Q: What does r2SCAN+rVV10 give for 1-hexyne adsorbed on SiOCH, modeled as methylated amorphous SiO2 with 2.8 Si-CH3 and 1.4 OH per nm² (in-plane cell area 1.45 nm²) (remark: not checked against measurements; one patch of a glass that a learned potential made; the slab may have a lower form)?
A: The molecular adsorption energy (negative if bound) is -0.77 eV.

Task: estimate the optB88-vdW//r2SCAN+rVV10 result for tetrakis(dimethylamido)hafnium adsorbed on a full inhibitor layer of methanethiol (bound by MeSH → CH3S* + ½ H2; 6.3 per nm²) on bare (0001) face of ruthenium (in-plane cell area 1.57 nm²) (remark: not checked against measurements).
Answer: molecular adsorption energy (negative if bound) -0.86 eV